{"formula": "P2WO8", "sg": "P-3m1", "xc": "rVV10", "volume per atom [Å³ per atom]": 12}
{"formula": "Mo-Co compound Mo4Co3", "sg": "P6/mmm", "xc": "PBEsol", "volume per atom [Å³ per atom]": 13}
{"formula": "Co-Sn compound CoSn4", "sg": "Ccce", "xc": "PET-OMat-S (machine-learned potential)", "volume per atom [Å³ per atom]": 23}
{"formula": "Ba6PN2", "sg": "C2/m", "xc": "PBEsol", "remark": "doubtful: it relaxed to a cell whose proportions differ from the given one's by over 8%", "volume per atom [Å³ per atom]": 38}
{"formula": "Y-Cu-Al-Ga compound YCu2AlGa", "sg": "Fmm2", "xc": "PBEsol", "volume per atom [Å³ per atom]": 17}
{"formula": "Ir-Rh-Sn compound IrRh5Sn8", "sg": "P-1", "xc": "r2SCAN", "volume per atom [Å³ per atom]": 20}
{"formula": "ordered CdS0.5Se0.5", "sg": "P3m1", "xc": "PET-OMAD-S (machine-learned potential)", "volume per atom [Å³ per atom]": 26}
{"formula": "Hf5C4N", "sg": "C2/m", "xc": "PET-MAD-S 1.6 (machine-learned potential)", "volume per atom [Å³ per atom]": 12}
{"formula": "ordered BaPdSe0.5S1.5", "sg": "Pm", "xc": "WC", "volume per atom [Å³ per atom]": 26}
{"formula": "silver aluminum gallium sulfide Ag3AlGa2S6", "sg": "P31m", "xc": "optB86b-vdW", "volume per atom [Å³ per atom]": 19}
{"formula": "ordered Sn0.75Ge0.25Se", "sg": "Cmc21", "xc": "r²SCAN+rVV10", "volume per atom [Å³ per atom]": 26}
{"formula": "potassium platinum antimonide K2PtSb2", "sg": "Cmcm", "xc": "PBEsol", "volume per atom [Å³ per atom]": 32}
{"formula": "Pd-In compound PdIn", "sg": "P213", "xc": "PBEsol", "volume per atom [Å³ per atom]": 18}
{"formula": "InAl2Si3C3N3", "sg": "P31m", "xc": "MACE-MPA-0+D3(BJ) (machine-learned potential)", "volume per atom [Å³ per atom]": 11}
{"formula": "AlIn2N2P", "sg": "C2", "xc": "PBEsol", "remark": "doubtful: it relaxed to a cell whose proportions differ from the given one's by over 8%", "volume per atom [Å³ per atom]": 17}
{"formula": "tin cadmium selenide SnCd3Se4", "sg": "I-42m", "xc": "PBEsol", "volume per atom [Å³ per atom]": 30}